Q: What does HSE03 give for the (10-10) face of Zr8NO2 in P-3m1, no. 164 (17.5 Å thick film) (remark: doubtful: it includes the strain energy of another functional's geometry)?
A: The E_surf is 1.54 J m-2.

Task: estimate the vdW-DF3-opt2 result for Mo6W5Ta in Immm, no. 71.
Answer: calculated Eg 0.00 eV

Task: estimate the vdW-DF2 result for the (100) face of In4PtMg in I4/mcm, no. 140 (3.4 Å thick film) (remark: doubtful: it includes the strain energy of another functional's geometry).
Answer: E_surf 0.31 J m-2

Task: estimate the MACE-MPA-0 (machine-learned potential) result for CoAg2Ca2O2S2 in I4/mmm, no. 139.
Answer: V/N 16.1 Å^3/atom

Task: estimate the GFN1-xTB (tight binding) result for a neutral Si-on-Ge antisite (site 1 of 2) in Ge2Si9C in Cm, no. 8 (calculated in a cell of 48 atoms).
Answer: calculated largest energy gap near the Fermi level 0.227 eV and calculated HOMO-LUMO gap 0.227 eV

Task: estimate the vdW-DF-cx result for a neutral Fe vacancy defect in FeTiBa2O6 in Fm-3m, no. 225 (40-atom supercell, referenced to the pure elements) (remark: doubtful: it includes the strain energy of another functional's geometry).
Answer: formation enthalpy 6.37 eV

Task: estimate the GGA-PBEsol result for Er at the Nb position in Nb6Mg3O11 in P-3m1, no. 164 (1 of 12 replaced) (remark: doubtful).
Answer: total magnetization of the cell 2 μ_B and maximum spin magnetic moment on a single atom 2.597 μ_B

Q: What does HSE give for AgAu6V in P4/mmm, no. 123 (remark: doubtful: the cells may be in different spin or electronic states, so their differences needn't come from the stated change)?
A: The N(E) within ~0.4 eV of EF is 0.337 states/eV per atom and the maximum spin magnetic moment on a single atom is 2.829 μ_B.

Task: estimate the GGA-PBEsol result for Ru substituting for Rh in ScRhCu2 in P4/mmm (1 in 8).
Answer: N(E) within ~0.4 eV of EF 0.190 states/eV per atom

Task: estimate the GGA-PBEsol result for a neutral O vacancy defect (site 3 of 3) in VKS2O8 in C2/m, no. 12 (calculated in a cell of 36 atoms).
Answer: N(E) within ~0.4 eV of EF 0.273 states/eV per atom, spin polarization near the Fermi level 100 %, total magnetization of the cell 6 μ_B and maximum spin magnetic moment on a single atom 1.708 μ_B

Q: What does HLE17 give for the (100) face of Rb2SiH5F in I4mm, no. 107 (8.6 Å thick film)?
A: The valence band maximum below the vacuum level is 6.01 eV.

Task: estimate the HSE result for the (11-20) face of LaLi2NaP2 in P-3m1, no. 164 (4.3 Å thick film).
Answer: calculated direct gap Eg,dir 1.969 eV

Q: What does GGA-PBEsol give for Au at the Ir position in Al8Ir2Ti in Immm, no. 71 (1 of 6 replaced)?
A: The N(E) within ~0.4 eV of EF is 0.261 states/eV per atom.

Q: What does optB88-vdW give for Ga at the Ta position in 1T-TaS2 in P-3m1, no. 164 (1 of 9 replaced)?
A: The N(E) within ~0.4 eV of EF is 0.421 states/eV per atom.

Q: What does PET-OMat-S (machine-learned potential) give for MoTa2N3 in P-6m2, no. 187?
A: The V/N is 10.7 Å^3/atom.

Task: estimate the HSE result for the (010) face of PdRu6Nb5 in Immm, no. 71 (10.1 Å thick film).
Answer: calculated Eg 0.00 eV